Simulation summary

Task: estimate the r2SCAN+D4 result for monoclinic TiV6O17 (space group No. 12).
Answer: volume 12.9 Å³/atom

Q: What does r2SCAN+rVV10 give for tetragonal MgCd2As2 (space group No. 142) (temperature: 300)?
A: The lattice thermal conductivity along c at 300 K by the Boltzmann equation in r2SCAN is 0.70 W/(m K).

Q: What does r2SCAN meta-GGA give for tetragonal AgGaGeSiAs4 (space group No. 82)?
A: The shear modulus is 38 GPa and the Young's modulus is 96 GPa.

Task: estimate the DFT (PBEsol) result for the (111) surface of HfNb2Sn (space group P42/mmc).
Answer: surface energy 1.92 J/m2

Q: What does r2SCAN meta-GGA give for tetragonal Be4SiO3N2 (space group No. 119) (temperature: 300, grain: 20)?
A: The lattice thermal conductivity in its best direction at 300 K by the Boltzmann equation in r2SCAN is 253.14 W/(m K), the mean lattice thermal conductivity with one isotope of each element at 300 K by the Boltzmann equation in r2SCAN is 208.76 W/(m K), the share of the heat-carrying phonons' scattering that is by four-phonon collisions at 300 K by the Boltzmann equation in r2SCAN is 3.9 %, the free path beyond which half of the heat is carried at 300 K by the Boltzmann equation in r2SCAN is 83.8 nm, the lattice thermal conductivity along a at 300 K by the Boltzmann equation in r2SCAN is 253.14 W/(m K) and the lattice thermal conductivity along b at 300 K by the Boltzmann equation in r2SCAN is 253.14 W/(m K).

Task: estimate the r2SCAN+rVV10 result for orthorhombic TmAsS (space group No. 62).
Answer: energy of formation -1.82 eV/atom

Q: What does Boltzmann equation in r2SCAN give for Cs2Hg2ZnSnSb4 (space group P3m1)?
A: The share of the lattice thermal conductivity that is tunnelling between modes at 300 K by the Boltzmann equation in r2SCAN is 9.34 % and the mean width of the phonons, as a share of their frequency, at 300 K by the Boltzmann equation in r2SCAN is 3.72 %.

Task: estimate the Boltzmann equation in r2SCAN result for fergusonite LaNbO4 (space group No. 15) (temperature: 600).
Answer: mean lattice thermal conductivity in r2SCAN at 600 K 1.73 W/(m K), lattice thermal conductivity in its worst direction at 600 K by the Boltzmann equation in r2SCAN 1.50 W/(m K), ratio of the best direction's lattice thermal conductivity to the worst's at 600 K by the Boltzmann equation in r2SCAN 1.27, mean width of the phonons, as a share of their frequency, at 600 K by the Boltzmann equation in r2SCAN 7.30 % and share of the lattice thermal conductivity that is tunnelling between modes at 600 K by the Boltzmann equation in r2SCAN 37.00 %

Task: estimate the r2SCAN+rVV10 result for ferrielectric CuInP2S6.
Answer: net moment 0.00 μB/atom

Task: estimate the r2SCAN+rVV10 result for PaAsSe (space group P4/nmm).
Answer: shear modulus 54 GPa and Young's modulus 135 GPa

Q: What does r2SCAN meta-GGA give for In3SnO6 (space group Ia-3)?
A: The width of the clear window above the lowest plasmon is 3.01 eV, the width of the hyperbolic range of photon energy is 0.00 eV, the chroma C* is 24, the lightness L* is 14, the redness a* is 13 and the yellowness b* is -20.

Task: estimate the HSE06 hybrid DFT result for monoclinic NaZnInMoN4 (space group No. 7).
Answer: computed band gap 2.82 eV

Task: estimate the r2SCAN meta-GGA result for Zn5Se3Cl4 (space group C2/m).
Answer: mean electron mass 0.31 m_e

Task: estimate the r2SCAN meta-GGA result for L12 Ni3Ge (space group Pm-3m).
Answer: phonon-limited resistivity at 300 K along the best direction in r2SCAN, with any correction for spin-orbit coupling 37.79 μΩ cm

Task: estimate the r2SCAN+rVV10 result for monoclinic BeZn3Al4Sb4Te4 (space group No. 6) (anion: Te).
Answer: energy of hydrolysis to H2Te -1.72 eV per H₂O

Task: estimate the MPB, on r2SCAN with the gap of HSE06 result for monoclinic Mg3Sb2Se6 (space group No. 12).
Answer: least pitch of two waveguides at 1310 nm 802 nm